Computed values

With HSE06 on r2SCAN geometries, we obtain for an In atom (bonded to 6 O at 2.12 to 2.19 Å) in amorphous In-Ga oxide (In:Ga = 3:1) (defect-free, quenched sample 8) (remark: such values missed their lab check, which had only other elements; a learned potential made the glass; the sign means little, as η is near 1) a C_Q (e²qQ/h) of ¹¹⁵In of 90 MHz.

Calculations on an In atom (neighbours O at 2.11, 2.12, 2.12 and 2.13 Å; H at 2.05 Å; nearest metal In at 3.27 Å; 2.05 Å from the defect) at interstitial H (charge -1; as H on metal; nearest metals In at 2.0 Å, In at 2.1 Å, In at 2.4 Å, In at 2.8 Å and In at 3.3 Å) in In2O3 with an amorphous structure with LAK on r2SCAN geometries (remark: such values missed their lab check, which had only other elements; a learned potential made the glass; usually not the lowest form at this charge) yield a C_Q (e²qQ/h) of ¹¹⁵In of 285 MHz and an asymmetry η_Q of the quadrupole coupling tensor of 0.28.

Calculations on an In atom (bonded to 6 O; 3.60 Å from the defect) at an O vacancy (charge +2; the missing O was bonded to 3 In and 1 Ga; nearest metals Ga at 2.3 Å, In at 2.6 Å, In at 2.6 Å, In at 2.6 Å and Zn at 2.7 Å) in amorphous indium gallium zinc oxide with an atomic ratio of In:Ga:Zn = 4:1:1 with HSE06 on r2SCAN geometries (remark: such values missed their lab check, which had only other elements; a learned potential made the glass; the sign means little, as η is near 1) yield a C_Q (e²qQ/h) of ¹¹⁵In of -269 MHz.

With DFT (r2SCAN), we obtain for an In atom (bonded to 5 O; 2.71 Å from the defect) at interstitial H (charge +1; as a hydroxyl; nearest metals Zn at 2.3 Å, In at 2.5 Å, In at 2.5 Å, In at 2.7 Å and In at 2.8 Å) in In-Zn-O in the amorphous phase (In:Zn at. ratio 1:3) (remark: such values missed their lab check, which had only other elements; a learned potential made the glass) a C_Q (e²qQ/h) of ¹¹⁵In of -190 MHz and an asymmetry η_Q of the quadrupole coupling tensor of 0.66.

Calculations on an In atom (bonded to 6 O; 3.38 Å from the defect) at interstitial H (charge +1; as a hydroxyl; nearest metals Ga at 2.4 Å, Zn at 2.5 Å, Ga at 3.2 Å, Ga at 3.3 Å and In at 3.4 Å) in amorphous phase of InGaZnO4 (270 K/ps quench) with HSE06 on r2SCAN geometries (remark: such values missed their lab check, which had only other elements; a learned potential made the glass; the sign means little, as η is near 1) yield a C_Q (e²qQ/h) of ¹¹⁵In of 173 MHz.

With DFT (r2SCAN), we obtain for an In atom (bonded to 6 O at 2.11 to 2.26 Å) in amorphous In-Ga oxide (In:Ga = 2:1) (defect-free, quenched sample 8) (remark: such values missed their lab check, which had only other elements; a learned potential made the glass) a C_Q (e²qQ/h) of ¹¹⁵In of 114 MHz and an asymmetry η_Q of the quadrupole coupling tensor of 0.43.

With HSE06 on r2SCAN geometries, we obtain for an In atom (bonded to 6 O at 2.16 to 2.31 Å) in In-Zn-O in the amorphous phase (In:Zn at. ratio 1:5) (pristine, quenched model 3) (remark: such values missed their lab check, which had only other elements; a learned potential made the glass) a C_Q (e²qQ/h) of ¹¹⁵In of 178 MHz.

With DFT (r2SCAN), we obtain for an In atom (bonded to 6 O; 3.86 Å from the defect) at interstitial H (charge -1; as a hydroxyl; nearest metals Zn at 2.3 Å, In at 2.4 Å, Zn at 2.5 Å, Zn at 2.6 Å and In at 3.1 Å) in In-Zn-O in the amorphous phase (In:Zn at. ratio 1:2) (remark: such values missed their lab check, which had only other elements; a learned potential made the glass; it may ionize in a larger cell; metals trap two of the electrons, and in HSE06 such forms are almost never as stable as charge +1; includes a lasting rearrangement of the glass) a C_Q (e²qQ/h) of ¹¹⁵In of -167 MHz and an asymmetry η_Q of the quadrupole coupling tensor of 0.28.

Calculations on an In atom (bonded to 6 O at 2.13 to 2.42 Å) in amorphous indium gallium zinc oxide with an atomic ratio of In:Ga:Zn = 1:1:2 (pristine, quenched model 7) with DFT (r2SCAN) (remark: such values missed their lab check, which had only other elements; a learned potential made the glass) yield a C_Q (e²qQ/h) of ¹¹⁵In of 147 MHz and an asymmetry η_Q of the quadrupole coupling tensor of 0.52.

Calculations on an In atom (bonded to 5 O and 1 H; to 6 O without the defect; 2.24 Å from the defect) at an O vacancy holding two H (charge +2; as one H on metal and a hydroxyl; the missing O was bonded to 3 In and 1 Ga; nearest metals In at 2.1 Å, In at 2.2 Å, Ga at 2.4 Å, In at 2.4 Å and Ga at 3.7 Å) in amorphous indium gallium zinc oxide with an atomic ratio of In:Ga:Zn = 3:2:1 with DFT (r2SCAN) (remark: such values missed their lab check, which had only other elements; a learned potential made the glass) yield a C_Q (e²qQ/h) of ¹¹⁵In of 282 MHz and an asymmetry η_Q of the quadrupole coupling tensor of 0.86.

With DFT (r2SCAN), we obtain for an In atom (bonded to 5 O at 2.10 to 2.21 Å) in In-Ga-O in the amorphous phase (In:Ga at. ratio 1:2) (pristine, quenched model 8) (remark: such values missed their lab check, which had only other elements; a learned potential made the glass) a C_Q (e²qQ/h) of ¹¹⁵In of -191 MHz and an asymmetry η_Q of the quadrupole coupling tensor of 0.82.

Calculations on an In atom (bonded to 4 O; to 5 O without the defect; 3.63 Å from the defect) at an O vacancy (charge +2; the missing O was bonded to 2 In and 1 Zn; nearest metals Zn at 1.7 Å, In at 2.5 Å, In at 2.6 Å, In at 3.4 Å and In at 3.5 Å) in amorphous indium gallium zinc oxide with an atomic ratio of In:Ga:Zn = 10:1:1 with DFT (r2SCAN) (remark: such values missed their lab check, which had only other elements; a learned potential made the glass) yield a C_Q (e²qQ/h) of ¹¹⁵In of -287 MHz and an asymmetry η_Q of the quadrupole coupling tensor of 0.08.

With LAK on r2SCAN geometries, we obtain for an In atom (bonded to 5 O; to 6 O without the defect; 2.05 Å from the defect) at an O vacancy (charge 0; the missing O was bonded to 3 In and 1 Zn; nearest metals In at 1.6 Å, Zn at 1.8 Å, In at 2.0 Å, In at 2.9 Å and In at 3.7 Å) in In-Zn-O in the amorphous phase (In:Zn at. ratio 2:1) (remark: such values missed their lab check, which had only other elements; a learned potential made the glass; includes a lasting rearrangement of the glass) a C_Q (e²qQ/h) of ¹¹⁵In of -120 MHz.

Calculations on an In atom (bonded to 5 O; 3.64 Å from the defect) at an O vacancy holding one H (charge -1; as H on metal; the missing O was bonded to 3 In; nearest metals In at 1.8 Å, In at 2.1 Å, In at 2.4 Å, In at 3.4 Å and In at 3.6 Å) in In-Zn-O in the amorphous phase (In:Zn at. ratio 5:1) with LAK on r2SCAN geometries (remark: such values missed their lab check, which had only other elements; a learned potential made the glass; it may ionize in a larger cell; metals trap two of the electrons, and in HSE06 such forms are almost never as stable as charge +1; the sign means little, as η is near 1) yield a C_Q (e²qQ/h) of ¹¹⁵In of -150 MHz.

With HSE06 on r2SCAN geometries, we obtain for an In atom (bonded to 6 O; 3.48 Å from the defect) at interstitial H (charge +1; as a hydroxyl; nearest metals Ga at 2.4 Å, Ga at 2.5 Å, Ga at 2.7 Å, Ga at 2.7 Å and In at 3.5 Å) in In-Ga-O in the amorphous phase (In:Ga at. ratio 1:5) (remark: such values missed their lab check, which had only other elements; a learned potential made the glass; includes a lasting rearrangement of the glass) a C_Q (e²qQ/h) of ¹¹⁵In of -183 MHz.

With LAK on r2SCAN geometries, we obtain for an In atom (bonded to 5 O; 3.11 Å from the defect) at interstitial H (charge +1; as a hydroxyl; nearest metals Zn at 2.5 Å, In at 2.6 Å, In at 2.7 Å, Zn at 2.9 Å and In at 3.1 Å) in amorphous indium gallium zinc oxide with an atomic ratio of In:Ga:Zn = 2:1:2 (remark: such values missed their lab check, which had only other elements; a learned potential made the glass) a C_Q (e²qQ/h) of ¹¹⁵In of 154 MHz.

With HSE06 on r2SCAN geometries, we obtain for an In atom (bonded to 5 O; 2.75 Å from the defect) at an O vacancy (charge +2; the missing O was bonded to 3 In and 1 Zn; nearest metals In at 2.2 Å, In at 2.4 Å, Zn at 2.7 Å, In at 2.7 Å and Zn at 2.9 Å) in amorphous indium gallium zinc oxide with an atomic ratio of In:Ga:Zn = 3:1:1 (remark: such values missed their lab check, which had only other elements; a learned potential made the glass) a C_Q (e²qQ/h) of ¹¹⁵In of -289 MHz.

With LAK on r2SCAN geometries, we obtain for an In atom (bonded to 5 O; to 6 O without the defect; 2.65 Å from the defect) at an O vacancy (charge 0; the missing O was bonded to 4 In; nearest metals In at 2.0 Å, In at 2.1 Å, In at 2.2 Å, In at 2.6 Å and Ga at 3.5 Å) in amorphous indium gallium zinc oxide with an atomic ratio of In:Ga:Zn = 3:1:2 (remark: such values missed their lab check, which had only other elements; a learned potential made the glass; includes a lasting rearrangement of the glass) a C_Q (e²qQ/h) of ¹¹⁵In of 232 MHz.

With DFT (r2SCAN), we obtain for an In atom (bonded to 4 O; 3.77 Å from the defect) at an O vacancy holding one H (charge -1; as H on metal; the missing O was bonded to 3 In; nearest metals In at 2.1 Å, In at 2.2 Å, In at 2.3 Å, Zn at 3.1 Å and Zn at 3.2 Å) in In-Zn-O in the amorphous phase (In:Zn at. ratio 1:1) (remark: such values missed their lab check, which had only other elements; a learned potential made the glass; it may ionize in a larger cell; metals trap two of the electrons, and in HSE06 such forms are almost never as stable as charge +1) a C_Q (e²qQ/h) of ¹¹⁵In of -318 MHz and an asymmetry η_Q of the quadrupole coupling tensor of 0.57.

With LAK on r2SCAN geometries, we obtain for an In atom (bonded to 6 O; 2.77 Å from the defect) at interstitial H (charge +1; as a hydroxyl; nearest metals Zn at 2.5 Å, In at 2.7 Å, Zn at 2.7 Å, In at 2.8 Å and Ga at 3.1 Å) in amorphous In-Ga-Zn oxide (In:Ga:Zn = 2:3:1) (remark: such values missed their lab check, which had only other elements; a learned potential made the glass; includes a lasting rearrangement of the glass) a C_Q (e²qQ/h) of ¹¹⁵In of 186 MHz.

With DFT (r2SCAN), we obtain for an In atom (bonded to 7 O; to 6 O without the defect; 3.71 Å from the defect) at an O vacancy holding one H (charge -1; as H on metal; the missing O was bonded to 1 Ga and 3 Zn; nearest metals Ga at 1.8 Å, Zn at 1.9 Å, Zn at 2.5 Å, Zn at 2.9 Å and Zn at 3.3 Å) in amorphous In-Ga-Zn oxide (In:Ga:Zn = 2:1:3) (remark: such values missed their lab check, which had only other elements; a learned potential made the glass; it may ionize in a larger cell; metals trap two of the electrons, and in HSE06 such forms are almost never as stable as charge +1) a C_Q (e²qQ/h) of ¹¹⁵In of 166 MHz and an asymmetry η_Q of the quadrupole coupling tensor of 0.52.

With HSE06 on r2SCAN geometries, we obtain for an In atom (bonded to 5 O; 3.18 Å from the defect) at interstitial H (charge +1; as a hydroxyl; nearest metals Zn at 2.4 Å, Zn at 2.5 Å, Zn at 2.5 Å, Zn at 2.7 Å and In at 3.2 Å) in amorphous indium gallium zinc oxide with an atomic ratio of In:Ga:Zn = 1:1:4 (remark: such values missed their lab check, which had only other elements; a learned potential made the glass) a C_Q (e²qQ/h) of ¹¹⁵In of 268 MHz.

With DFT (r2SCAN), we obtain for an In atom (neighbours O at 2.07, 2.14, 2.14 and 2.21 Å; H at 1.84 Å; nearest metal Ga at 2.98 Å; 1.84 Å from the defect) at interstitial H (charge -1; as H on metal; nearest metals In at 1.8 Å, In at 2.3 Å, Ga at 2.4 Å, Ga at 2.7 Å and Ga at 3.1 Å) in amorphous indium gallium zinc oxide with an atomic ratio of In:Ga:Zn = 1:3:2 (remark: such values missed their lab check, which had only other elements; a learned potential made the glass; usually not the lowest form at this charge; includes a lasting rearrangement of the glass) a C_Q (e²qQ/h) of ¹¹⁵In of 181 MHz and an asymmetry η_Q of the quadrupole coupling tensor of 0.68.

With DFT (r2SCAN), we obtain for an In atom (bonded to 5 O and 1 H; to 6 O without the defect; 1.99 Å from the defect) at an O vacancy holding two H (charge 0; as two H on metals; the missing O was bonded to 2 In, 1 Ga and 1 Zn; nearest metals Zn at 2.1 Å, Ga at 2.1 Å, In at 2.2 Å, In at 2.3 Å and In at 3.4 Å) in amorphous indium gallium zinc oxide with an atomic ratio of In:Ga:Zn = 5:1:3 (remark: such values missed their lab check, which had only other elements; a learned potential made the glass; the sign means little, as η is near 1) a C_Q (e²qQ/h) of ¹¹⁵In of 153 MHz and an asymmetry η_Q of the quadrupole coupling tensor of 0.93.

Calculations on an In atom (bonded to 5 O; 3.03 Å from the defect) at interstitial H (charge -1; as H on metal; nearest metals Ga at 1.8 Å, In at 2.1 Å, In at 2.3 Å, In at 3.0 Å and Ga at 3.3 Å) in In-Ga-O in the amorphous phase (In:Ga at. ratio 1:1) with HSE06 on r2SCAN geometries (remark: such values missed their lab check, which had only other elements; a learned potential made the glass; usually not the lowest form at this charge) yield a C_Q (e²qQ/h) of ¹¹⁵In of 306 MHz.

With DFT (r2SCAN), we obtain for an In atom (bonded to 5 O and 1 H; to 5 O without the defect; 2.05 Å from the defect) at an O vacancy with one H 3.5 Å away (charge -1; as H on metal; the missing O was bonded to 3 In and 1 Zn; the metals nearest to the vacant site are In at 1.9 Å, In at 2.2 Å, In at 2.2 Å, In at 2.4 Å and Zn at 2.9 Å) in amorphous indium gallium zinc oxide with an atomic ratio of In:Ga:Zn = 4:2:3 (remark: such values missed their lab check, which had only other elements; a learned potential made the glass; it may ionize in a larger cell; metals trap two of the electrons, and in HSE06 such forms are almost never as stable as charge +1) a C_Q (e²qQ/h) of ¹¹⁵In of 269 MHz and an asymmetry η_Q of the quadrupole coupling tensor of 0.43.